First-principles data

With optB88-vdW, we obtain for As1 Bi3 In4 (space group P$\bar{4}$3m, no. 215) a volume of 38 Å³/atom.